## ordered ZnSe₀.₂₅Te₀.₇₅ (R3m), [0001] axis strained by +1.5%, remaining dimensions unchanged
PBE results
average nearest-neighbour interatomic distance: 2.614 Å
min. Zn–1NN distance: 2.508 Å
distance from zinc to the furthest atom in its first coordination sphere: 2.702 Å

## SnSi₅C₆ (P3m1), +2.25% biaxial strain in (0001), no Poisson relaxation
PBE results
average nearest-neighbour interatomic distance: 1.920 Å
min. C–1NN distance: 1.868 Å
distance from carbon to the furthest atom in its first coordination sphere: 2.084 Å